{"formula": "monoclinic InGa₃PSb₃", "sg": "#8", "xc": "r2SCAN", "mean distance from the P site to its 5 nearest neighbours [Å]": 2.710}
{"formula": "rhombohedral aluminum telluride (Al₂Te₃)", "sg": "#166", "xc": "r2SCAN", "density of states within about 0.2 eV of the Fermi level [states/eV per atom]": 0.191}
{"formula": "roquesite (copper indium sulfide)", "expt.": "thermal conductivity = 0.037 W/(cm K) (chalcopyrite)", "xc": "PET-OMat-S (machine-learned potential)", "mean lattice thermal conductivity at 300 K [W/(m K)]": 7.358, "lattice thermal conductivity across the c axis at 300 K [W/(m K)]": 7.253, "lattice thermal conductivity along the c axis at 300 K [W/(m K)]": 7.569, "mean lattice thermal conductivity at 300 K with a single isotope of each element [W/(m K)]": 7.382}
{"formula": "rhombohedral nickel metasilicate (NiSiO₃)", "sg": "#148", "case": "[0001] axis strained uniaxially by -1.5%", "xc": "SCAN", "largest spin moment on one atom [μB]": 1.684}
{"formula": "tetragonal Nb₆Ga₂C", "sg": "#123", "xc": "HSE06", "density of states within about 0.2 eV of the Fermi level [states/eV per atom]": 0.435}
{"formula": "orthorhombic Mg₅Y", "sg": "#65", "xc": "MS-PBEl", "calculated band gap [eV]": 0.0}
{"formula": "rhombohedral potassium niobate (KNbO₃)", "sg": "#148", "expt.": "KNbO3 (Amm2): density = 4.64 g/cm³ (298 K)", "xc": "r2SCAN", "lattice constant a [Å]": 5.456, "lattice constant c [Å]": 17.69, "density [g/cm³]": 3.932, "mean distance to the nearest neighbour [Å]": 2.056}
{"formula": "trigonal TlMgGaCl₆", "sg": "#149", "xc": "HSE06", "remark": "doubtful", "electron effective mass [electron masses]": 1.16}
{"formula": "tetragonal InAl₃Sb₄", "sg": "#121", "case": "under biaxial strain of -2% in the (100) plane", "xc": "PBEsol", "energy relative to the unstrained cell [meV/atom]": 5.903, "mean in-plane stress, positive in tension [GPa]": -1.590}
{"formula": "trigonal Cd₅ZnS₅Se", "sg": "#156", "xc": "PBEsol", "elastic constant C13 [GPa]": 44.37, "elastic constant C33 [GPa]": 101.8, "elastic constant C44 [GPa]": 15.80, "Poisson's ratio (Hill average)": 0.363, "longitudinal speed of sound in a polycrystal [km/s]": 4.182, "transverse speed of sound in a polycrystal [km/s]": 1.938}
{"formula": "Al4N3P", "sg": "P-43m", "case": "+1.5% biaxial strain in the (001) plane", "xc": "HSE06", "calculated band gap [eV]": 0.5}
{"formula": "BaSc2O2", "sg": "I4/mmm", "xc": "PBEsol", "lowest optical phonon at the zone centre (negative if imaginary) [cm⁻¹]": 44.53}
{"formula": "NaTaF6", "sg": "Fm-3m", "xc": "r2SCAN", "volume [Å³ per atom]": 18}
{"formula": "monoclinic CaSr₄Se₃S₂", "sg": "#8", "xc": "PET-OMat-S (machine-learned potential)", "lowest optical phonon at the zone centre (negative if imaginary) [cm⁻¹]": 80.00}
{"formula": "rhombohedral Ti₂GeC", "sg": "#166", "xc": "PBEsol", "formation energy [eV per atom]": -0.8}
{"formula": "triclinic Bi₂TeS₃", "sg": "#1", "xc": "r2SCAN", "remark": "doubtful", "mean electronic relative permittivity": 9.919, "long-wavelength refractive index (mean over directions)": 3.150}